When gaseous Zr(SH)3 (name: tris(sulfanyl)zirconium) is calculated with binary-encounter-Bethe (BEB) theory on Hartree-Fock orbitals with an ωB97M-V threshold (remark: not checked against measurements; Hartree-Fock's electronic state may differ from DFT's), the total electron-impact ionization cross section at 8 eV is 0.0888 Å², the total electron-impact ionization cross section at 10 eV is 0.379 Å², the total electron-impact ionization cross section at 12 eV is 1.35 Å², the total electron-impact ionization cross section at 15 eV is 3.95 Å², the total electron-impact ionization cross section at 20 eV is 8.15 Å² and the total electron-impact ionization cross section at 30 eV is 12.9 Å².
When gaseous Li(allyl) (name: (allyl)lithium) is calculated with binary-encounter-Bethe (BEB) theory on Hartree-Fock orbitals with an ωB97M-V threshold (remark: not checked against measurements), the total electron-impact ionization cross section at 8 eV is 0.411 Å², the total electron-impact ionization cross section at 10 eV is 1.14 Å², the total electron-impact ionization cross section at 12 eV is 1.80 Å², the total electron-impact ionization cross section at 15 eV is 3.02 Å², the total electron-impact ionization cross section at 20 eV is 5.13 Å² and the total electron-impact ionization cross section at 30 eV is 7.94 Å².